## Zn2GeTe4 (I-42m), (101) surface, 16.0 Å film
HSE06 hybrid DFT results
calculated minimum vertical band gap: 1.783 eV

## Nb5WMo4 (P4/mmm)
r2SCAN meta-GGA results
a-axis length: 3.220 Å
cell length c: 16.12 Å
theoretical density: 10.26 g/cm3
mean nearest-neighbor separation: 2.788 Å
shortest interatomic distance d_min: 2.786 Å

## YNiAlGa (Cmc21)
r2SCAN meta-GGA results
V/N: 17 Å^3/atom

## KSb4F13 (I-4), neutral Sb vacancy defect, 36-atom cell
DD-r2SCANH results
remark: doubtful
calculated maximum gap around the Fermi energy: 4.816 eV